First-principles data

DFT-PBEsol run on Sr2HfMnO6 in P4/mmm, -1% uniaxial strain along [001] (remark: not the ground state) finished: net spin moment = 0.30 μB per atom
DFT-PBEsol run on monoclinic HfNbIr2O8 in C2/m finished: lowest optical phonon frequency at Γ (imaginary shown as negative) = -25.77 cm^-1
DFT (LDA) run on Mg2Zn3O5 in I-4m2 finished: effective mass of electrons = 0.23 m_0
SCAN run on rhombohedral BaTiO3 in R3m, +1.6% biaxial strain in the (10-10) plane (remark: doubtful) finished: hole effective mass (harmonic mean over directions) = 1.465 m_0